DFT-r2SCAN run on Ti5Co4Au in P4/mmm finished: 450 nm reflectance = 52 %, 550 nm reflectance = 46 %, 633 nm reflectance = 45 %, 650 nm reflectance = 46 %
r2SCAN+rVV10 run on YbBaPBr in R3m finished: 450 nm reflectance = 23 %, 550 nm reflectance = 22 %, 633 nm reflectance = 21 %, 650 nm reflectance = 20 %
r2SCAN+rVV10 run on Sn₄AsSe₃ in I4/mmm finished: 450 nm reflectance = 67 %, 550 nm reflectance = 68 %, 633 nm reflectance = 62 %, 650 nm reflectance = 62 %
DFT-r2SCAN run on YMgAl in P63/mmc finished: 450 nm reflectance = 58 %, 550 nm reflectance = 57 %, 633 nm reflectance = 57 %, 650 nm reflectance = 57 %
DFT-r2SCAN run on ZnAg₂Y₆ in Immm finished: 450 nm reflectance = 53 %, 550 nm reflectance = 56 %, 633 nm reflectance = 56 %, 650 nm reflectance = 57 %
r2SCAN+rVV10 run on PdFrPo in C2/m finished: 450 nm reflectance = 23 %, 550 nm reflectance = 20 %, 633 nm reflectance = 18 %, 650 nm reflectance = 18 %
DFT-r2SCAN run on AuCoSe₄ in P2/m finished: 450 nm reflectance = 46 %, 550 nm reflectance = 50 %, 633 nm reflectance = 49 %, 650 nm reflectance = 49 %
DFT-r2SCAN run on InAg in Pmmn finished: 450 nm reflectance = 80 %, 550 nm reflectance = 79 %, 633 nm reflectance = 79 %, 650 nm reflectance = 78 %
DFT-r2SCAN run on Ta₁₀Ge₇ in P3̄1m finished: 450 nm reflectance = 48 %, 550 nm reflectance = 53 %, 633 nm reflectance = 57 %, 650 nm reflectance = 57 %
DFT-r2SCAN run on GaPtCu₂ in Pmmn finished: 450 nm reflectance = 53 %, 550 nm reflectance = 61 %, 633 nm reflectance = 64 %, 650 nm reflectance = 66 %
DFT-r2SCAN run on Bi₂Pd₃Ca in C2/m finished: 450 nm reflectance = 47 %, 550 nm reflectance = 47 %, 633 nm reflectance = 52 %, 650 nm reflectance = 53 %
DFT-r2SCAN run on Pd3InSn2 in P21/m finished: 450 nm reflectance = 59 %, 550 nm reflectance = 55 %, 633 nm reflectance = 58 %, 650 nm reflectance = 59 %
DFT-r2SCAN run on La2YIn in P4/mmm finished: 450 nm reflectance = 59 %, 550 nm reflectance = 59 %, 633 nm reflectance = 64 %, 650 nm reflectance = 65 %
DFT-r2SCAN run on PtPd₂Te₂ in Ibam finished: 450 nm reflectance = 47 %, 550 nm reflectance = 52 %, 633 nm reflectance = 56 %, 650 nm reflectance = 57 %
DFT-r2SCAN run on In₂Ir₃Zr₂ in R3̄m finished: 450 nm reflectance = 41 %, 550 nm reflectance = 48 %, 633 nm reflectance = 48 %, 650 nm reflectance = 47 %
DFT-r2SCAN run on Sn₄Pd₄Y₃ in Immm finished: 450 nm reflectance = 49 %, 550 nm reflectance = 45 %, 633 nm reflectance = 48 %, 650 nm reflectance = 47 %